DFT results

With r2SCAN, we obtain for an O atom (bonded to 1 In and 2 Ga; 3.01 Å from the defect) at interstitial H (charge +1; as a hydroxyl; nearest metals Ga at 2.4 Å, Zn at 2.7 Å, Zn at 2.8 Å, Zn at 2.9 Å and Ga at 3.0 Å) in amorphous In-Ga-Zn-O (In:Ga:Zn = 3:1:1) (remark: such values missed their lab check; a learned potential made the glass) a quadrupole coupling C_Q of ¹⁷O of 5.84 MHz and a field-gradient asymmetry η of 0.64.
With ωB97M-V//ωB97X-D3(BJ), we obtain for gaseous SnF4(SMe2) (name: (dimethyl sulfide)tetrafluorotin) a change in the cation's energy on relaxing from the neutral's geometry (the cation is in loosely held pieces) of -1.52 eV and a change in the anion's energy on relaxing from the neutral's geometry of -1.35 eV.
With r2SCAN+rVV10, we obtain for the band of the skeletal bend at La bonded to five F and three O (mixed with the antisymmetric La-F stretch of F bonded to three La; skeletal bend at La bonded to six F and two O; the lower in wavenumber of 2 such; one mode per cell) on fluorinated hexagonal La2O3(0001), with 15.0 F per nm² (cell area 1.2 nm²) (remark: such values missed their lab check in r2SCAN+rVV10; one of several forms of this termination) a harmonic wavenumber of 443 cm-1.
Calculations on the gas-phase dissociative electron attachment e⁻ + Zn(CH2tBu)Cl → ZnCl⁻ + CH2tBu with ωB97M-V//ωB97X-D3(BJ) (remark: not checked against measurements) yield a thermochemical threshold energy at 0 K of 0.96 eV.
Calculations on an O atom (bonded to 1 In, 1 Ga and 1 Zn; 1.65 Å from the defect) at interstitial H (charge +1; as a hydroxyl; nearest metals Ga at 2.4 Å, In at 2.7 Å, In at 2.7 Å, Ga at 3.0 Å and Zn at 3.3 Å) in amorphous In-Ga-Zn oxide (In:Ga:Zn = 1:3:2) with LAK on r2SCAN geometries (remark: such values missed their lab check; a learned potential made the glass) yield a quadrupole coupling C_Q of ¹⁷O of -2.86 MHz.
With a collision-limit estimate on ωB97M-V//PBE0-D3(BJ), we obtain for the gas-phase reaction ZrI2 → ZrI + I (remark: not checked against measurements; a ground state's spin is unsure; spin-orbit coupling is treated only roughly) a log10 of an upper bound on the high-pressure rate constant in s⁻¹ (200 °C) of -24.8, a log10 of an upper bound on the high-pressure rate constant in s⁻¹ (300 °C) of -17.7 and a log10 of an upper bound on the high-pressure rate constant in s⁻¹ (400 °C) of -12.8.
With optB88-vdW//rev-vdW-DF2, we obtain for adsorbed SiH2OC(CH3)(CHC(CH3)(O)) on Cu(111) (remark: the same calculation in rev-vdW-DF2 missed its lab check) a formation energy (against CH4(g), H2O(g), SiH4(g) and H2(g)) of 3.88 eV.
With transition-state theory on r2SCAN+rVV10, we obtain for ZrCl4 adsorbed on a full inhibitor layer of butanethiol (bound by BuSH → C4H9* + S* + ½ H2; 2.7 per nm²) on bare W(110) (1.48 nm² cell, gas at 10 Pa) (remark: not checked against measurements; with estimated vibrations) a log10 of the equilibrium fractional coverage by the intact molecule, ignoring reactions (250 °C) of -5.6.
With rev-vdW-DF2, we obtain for atomic carbon adsorbed on CoSi2(110) exposing both Co and Si atoms (remark: this method missed its lab check) a formation energy (against CH4(g) and H2(g)) of 2.22 eV.
Calculations on Ca on W's site in 2H-WS2 (P63/mmc) with HSE06 yield a transition level above valence band (0/-1) of 0.17 eV, a transition level below conduction band (0/-1) of 1.42 eV, a transition level above valence band (-1/-2) of 0.83 eV and a transition level below conduction band (-1/-2) of 0.76 eV.
With PBEsol ΔSCF on r2SCAN+rVV10 geometries, we obtain for an F atom (bonded to Ta of the surface; one of 2 alike) of reacted octafluorocyclobutane (split into C4F6 (on Ta) and 2 × F (on Ta)) on distorted, bare (100) slab of cubic TaN (adsorption density 0.65 nm⁻²) (remark: not checked against measurements; the thin slab distorts; the surface is metastable, as it has a lower form; the slab is probably too thin, so it may be 0.4 eV off; other products may be lower) a core-level F 1s binding-energy shift (relative to F bonded to C in gaseous C4F8, after adding the adsorbate-free surface's work function) of -6.83 eV.
Calculations on a surface Ru atom (bonded to 6 Al and 4 Ru, and to As of the adsorbate; 0.1 Å above the adsorbate-free surface's top heavy atom) beside intact adsorbed AsH3 on RuAl(110) (clean surface) (adsorption density 1.00 nm⁻²) with r2SCAN ΔSCF on r2SCAN+rVV10 geometries (remark: its lab check passed, but had no case like this; its calibration, in a metal, may not carry over; at best metastable, as a reacted form is lower) yield a core-level Ru 3d5/2 binding energy (from the Fermi level, calibrated to one measured line) of 278.89 eV.
With scalar-relativistic MP2, we obtain for an isolated system of one neutral phosphorus atom and one neutral selenium atom (lowest-lying state found, measured from the free-atom dissociation limit) (remark: not checked against measurements) an interaction energy (0.45 Å apart) of 1378.8 eV, an interaction energy (0.5 Å apart) of 1037.5 eV, an interaction energy (0.6 Å apart) of 579.5 eV, an interaction energy (0.7 Å apart) of 336.2 eV, an interaction energy (0.8 Å apart) of 208.2 eV and an interaction energy (0.9 Å apart) of 135.4 eV.
With PBE0-D3(BJ)//ωB97X-D3(BJ), we obtain for the pre-reaction complex of the gas-phase ligand exchange Al(CH3)3 + AlI3 → Al(CH3)2I + Al(CH3)I2 (multiplicity: singlet) (remark: not checked against measurements) an enthalpy at 298 K relative to the separated reactants of -47.9 kJ/mol.
With a collision-limit estimate on ωB97M(2)//PBE0-D3(BJ), we obtain for the gas-phase reaction SiH3(NHMe) → SiH3 + NHMe (remark: not checked against measurements) a log10 of an upper bound on the high-pressure rate constant in s⁻¹ (200 °C) of -26.5, a log10 of an upper bound on the high-pressure rate constant in s⁻¹ (300 °C) of -18.7 and a log10 of an upper bound on the high-pressure rate constant in s⁻¹ (400 °C) of -13.2.
Calculations on an O atom (bonded to 2 In and 1 Ga; 3.81 Å from the defect) at an O vacancy (charge 0; the missing O was bonded to 4 In; nearest metals In at 1.7 Å, In at 2.1 Å, In at 2.5 Å, In at 2.6 Å and Ga at 3.8 Å) in a-InGaO (In:Ga = 1:1) with r2SCAN (remark: not checked against measurements; a learned potential made the glass; includes a lasting rearrangement of the glass; with the core hole its sign may differ) yield an initial-state O 1s binding-energy shift (relative to its element's mean in the defect-free film) of -0.29 eV and an initial-state O 1s binding-energy shift (relative to the same atom without the defect) of 0.00 eV.